DFT results

Within HISS, FePd2Cu (space group P4/mmm) (uniaxially strained by -1.5% along [001]) (remark: doubtful: it relaxed to a cell whose proportions differ from the given one's by over 8%) is found to have a magnetic moment per atom of 0.95 μB per atom. Within LDA (VWN), Ta2WTi (space group Fm-3m) is found to have a density of electronic states g(E) within roughly 0.2 eV on either side of the Fermi level of 1.475 states/eV per atom.